DFT results

1. LaMnSbO6 (P312): rVV10+U lowest zone-center optical phonon frequency (negative if imaginary) 124.1 cm⁻¹
2. Sr6Pt2Au (P-31m): PET-MAD-S 1.6 (machine-learned potential) lowest zone-center optical phonon frequency (negative if imaginary) 46.92 cm⁻¹